1. Zr$_{3}$TiNb$_{2}$Ge$_{4}$ (zirconium titanium niobium germanide) (space group Amm2), +2.25% shear strain between [001] and [010]: DFT (r2SCAN) N(E) within ~0.2 eV of E$_{F}$ 0.444 states/eV per atom, energy relative to the unstrained structure 2.766 meV/atom, tangential stress 2.156 GPa